Simulation summary

HfC (Fm-3m, No. 225), γ-line for a rigid shift of 1/6[-1-12] on the (111) plane; PBEsol on r2SCAN geometries (remark: not checked against measurements; the energy rises all the way to the end); γ_usf with in-plane atomic positions held fixed and relaxation along the plane normal: 2921 mJ/m²